Simulation summary

Calculations on trigonal HfNbCSn [P-3m1, no. 164] with HSE06 yield a theoretical energy band gap of 0.00 eV.
With r2SCAN, we obtain for a (101) film of LaRu2Sb2 (about 8 Å thick (on the ordered crystal's own axes)) a theoretical energy band gap of 0.00 eV.